Calculated properties

Formula; Space group; Method; Result
trigonal Al1 Cr1 O6 U1; P-31c, #163; r2SCAN+U; "mean Bader basin volume (Al) 3.2 Å³; mean Bader basin volume (Cr) 7.4 Å³; mean Bader basin volume (U) 14.1 Å³; mean Bader basin volume (O) 12.1 Å³"
orthorhombic osmium oxide pentafluoride (OsOF5); Pnma, #62; r2SCAN+rVV10; "mean Bader basin volume (Os) 9.0 Å³; mean Bader basin volume (O) 14.0 Å³; mean Bader basin volume (F) 13.7 Å³"